Calculated properties

2-atom Rh nanocluster on a single-layer 1T-SnS<sub>2</sub> nanosheet, without surface reaction / r2SCAN+rVV10 (remark: this method missed its lab check; rests on an intact structure that is metastable against reacting with the surface; the flat form isn't level) / energy of the heaped or upright form less the flat-lying form: 0.95 eV
a 6-atom Al cluster on monolayer WS2, unreacted with the surface / DFT-PBEsol (remark: the same calculation in r2SCAN+rVV10 missed its lab check; a larger cell may hold a lower, longer shape) / energy of the heaped or upright form less the flat-lying form: -1.07 eV
Co_5 on clean MgO(100), without surface reaction / DFT-PBEsol (remark: the same calculation in r2SCAN+rVV10 missed its lab check; the flat form isn't level) / energy of the heaped or upright form less the flat-lying form: -1.08 eV
5-atom nickel cluster on the (0001) surface of ruthenium, without surface reaction / RPBE (remark: the same calculation in r2SCAN+rVV10 missed its lab check) / energy of the heaped or upright form less the flat-lying form: 1.28 eV
a 6-atom Cu cluster on bare α-Al2O3(0001), unreacted with the surface / rev-vdW-DF2 (remark: the same calculation in r2SCAN+rVV10 missed its lab check; the flat form isn't level) / energy of the heaped or upright form less the flat-lying form: 0.45 eV
Al_3 cluster on TiN(111) with NH at 100% of the next-layer N sites, without surface reaction / DFT-PBEsol (remark: the same calculation in r2SCAN+rVV10 missed its lab check; an idealized termination) / energy of the heaped or upright form less the flat-lying form: 0.39 eV
Al_6 on Si(111) terminated with 1 ML CH<sub>3</sub>, counted as one CH<sub>3</sub> per top Si atom, without surface reaction / DFT-PBEsol (remark: the same calculation in r2SCAN+rVV10 missed its lab check) / energy of the heaped or upright form less the flat-lying form: -1.07 eV
4-atom molybdenum cluster on the (111) surface of copper, without surface reaction / r2SCAN+rVV10 (remark: this method missed its lab check) / energy of the heaped or upright form less the flat-lying form: 1.31 eV
5-atom gold cluster on the (111) surface of platinum, without surface reaction / RPBE (remark: the same calculation in r2SCAN+rVV10 missed its lab check; a larger cell may hold a lower, longer shape) / energy of the heaped or upright form less the flat-lying form: 0.21 eV
Cu_2 on α-cristobalite SiO<sub>2</sub>(101) with 4.9 Cl/nm², without surface reaction / DFT-PBEsol (remark: the same calculation in r2SCAN+rVV10 missed its lab check) / energy of the heaped or upright form less the flat-lying form: 0.37 eV
3-atom ruthenium nucleus on the clean monoclinic ZrO<sub>2</sub>(-111) surface, without surface reaction / r2SCAN+rVV10 (remark: this method missed its lab check; its magnetic state differs between methods; the flat form isn't level) / energy of the heaped or upright form less the flat-lying form: -0.04 eV
a 4-atom Ta cluster on bare GaN(10-10), unreacted with the surface / r2SCAN+rVV10 (remark: this method missed its lab check; rests on an intact structure that is metastable against reacting with the surface; the flat form isn't level) / energy of the heaped or upright form less the flat-lying form: 2.05 eV
4-atom iron cluster on the (110) surface of tungsten, without surface reaction / r2SCAN+rVV10 (remark: this method missed its lab check) / energy of the heaped or upright form less the flat-lying form: 1.86 eV
Ag_4 on clean TiC(100), without surface reaction / RPBE (remark: the same calculation in r2SCAN+rVV10 missed its lab check) / energy of the heaped or upright form less the flat-lying form: -0.41 eV
Ag_4 on monolayer h-BN, without surface reaction / r2SCAN+rVV10 (remark: this method missed its lab check) / energy of the heaped or upright form less the flat-lying form: -0.11 eV
Ag cluster of 4 atoms on θ-TaN(0001) with the next N layer fully replaced by NH, without surface reaction / DFT-PBEsol (remark: the same calculation in r2SCAN+rVV10 missed its lab check; a larger cell may hold a lower, longer shape; an idealized termination) / energy of the heaped or upright form less the flat-lying form: -0.36 eV
Ag_6 on clean β-Mo<sub>2</sub>N(001), without surface reaction / DFT-PBEsol (remark: the same calculation in r2SCAN+rVV10 missed its lab check) / energy of the heaped or upright form less the flat-lying form: 0.89 eV
a 5-atom Ag cluster on bare Ge(100), with buckled dimers (p(2×2)), unreacted with the surface / DFT-PBEsol (remark: the same calculation in r2SCAN+rVV10 missed its lab check; may include a change of the surface itself; an atom lies within the surface) / energy of the heaped or upright form less the flat-lying form: 0.70 eV
monolayer MoS<sub>2</sub> with an adsorbed Sn_3 cluster, without surface reaction / DFT-PBEsol (remark: the same calculation in r2SCAN+rVV10 missed its lab check) / energy of the heaped or upright form less the flat-lying form: 0.30 eV
3-atom ruthenium cluster on the (111) surface of iridium, without surface reaction / DFT-PBEsol (remark: the same calculation in r2SCAN+rVV10 missed its lab check; its magnetic state differs between methods) / energy of the heaped or upright form less the flat-lying form: 2.11 eV
a 2-atom Pt cluster on Al(111), unreacted with the surface / r2SCAN+rVV10 (remark: this method missed its lab check) / energy of the heaped or upright form less the flat-lying form: 3.85 eV
graphene with an adsorbed Fe_2 cluster, without surface reaction / rev-vdW-DF2 (remark: the same calculation in r2SCAN+rVV10 missed its lab check) / energy of the heaped or upright form less the flat-lying form: -0.40 eV
4-atom Mo cluster on bare W-terminated WC(0001), without surface reaction / DFT-PBEsol (remark: the same calculation in r2SCAN+rVV10 missed its lab check) / energy of the heaped or upright form less the flat-lying form: 1.69 eV
Al_5 supported on bare W<sub>2</sub>N(001) with the tetragonal β-Mo<sub>2</sub>N structure, without surface reaction / DFT-PBEsol (remark: the same calculation in r2SCAN+rVV10 missed its lab check; the surface is metastable, as it has a lower form) / energy of the heaped or upright form less the flat-lying form: 1.34 eV
Rh_3 on clean NiAl(110), without surface reaction / r2SCAN+rVV10 (remark: this method missed its lab check) / energy of the heaped or upright form less the flat-lying form: 2.37 eV
a 6-atom Au cluster on Rh(111), unreacted with the surface / RPBE (remark: the same calculation in r2SCAN+rVV10 missed its lab check; a larger cell may hold a lower, longer shape) / energy of the heaped or upright form less the flat-lying form: 0.46 eV
a 5-atom W cluster on bare TaC(100), unreacted with the surface / r2SCAN+rVV10 (remark: this method missed its lab check; the program warned about an electronic state) / energy of the heaped or upright form less the flat-lying form: -0.56 eV
a 4-atom W cluster on bare α-MoO3(010), unreacted with the surface / DFT-PBEsol (remark: the same calculation in r2SCAN+rVV10 missed its lab check; an atom lies within the surface; a larger cell may hold a lower, longer shape; rests on an intact structure that is metastable against reacting with the surface; the flat form isn't level) / energy of the heaped or upright form less the flat-lying form: -0.63 eV
6-atom Mo nanocluster on a single-layer 1T-HfS<sub>2</sub> nanosheet, without surface reaction / r2SCAN+rVV10 (remark: this method missed its lab check; rests on an intact structure that is metastable against reacting with the surface; the program warned about an electronic state; the flat form isn't level) / energy of the heaped or upright form less the flat-lying form: -1.80 eV
2-atom Mo nanocluster on a single-layer 1T-PtSe<sub>2</sub> nanosheet, without surface reaction / rev-vdW-DF2 (remark: the same calculation in r2SCAN+rVV10 missed its lab check; rests on an intact structure that is metastable against reacting with the surface) / energy of the heaped or upright form less the flat-lying form: 0.50 eV
6-atom copper nucleus on the clean monoclinic HfO<sub>2</sub>(-111) surface, without surface reaction / DFT-PBEsol (remark: the same calculation in r2SCAN+rVV10 missed its lab check) / energy of the heaped or upright form less the flat-lying form: 0.45 eV
a 5-atom Au cluster on bare β-Si3N4(0001), unreacted with the surface / r2SCAN+rVV10 (remark: this method missed its lab check; the surface is metastable, as it has a lower form; the flat form isn't level) / energy of the heaped or upright form less the flat-lying form: -0.02 eV